Simulation summary

1. Al1 Cu1 Ga2 La1 [I-4m2]: BEEF-vdW formation energy -0.5 eV per atom
2. As1 Br2 Cd2 S4 Sb1 [Cm]: r²SCAN+rVV10+SOC formation energy -0.7 eV per atom